crystal & system & theory & remark & reactant adsorption energy (negative if bound) [eV] & overall reaction energy ΔE (isolated reactants → isolated products) [eV] & ΔE (separated reactants → adsorbed products, before desorption) [eV] & ΔE$_{des}$ (gaseous product) [eV] \\
\hline
α-cristobalite SiO2(101) with 4.9 single silanols per nm² & reaction O-WCl5* + H2O → O-WCl4(OH)* + HCl (co-reactant's ligand exchange; following O-H* + WCl6 → O-WCl5* + HCl; the grafted W is bonded to one O of the surface), 1.63 nm² cell & HSE06-D3(BJ)//r2SCAN+rVV10 with a ωB97M-V cluster correction & not checked against measurements & -0.77 & -0.24 & -0.50 & 0.25 \\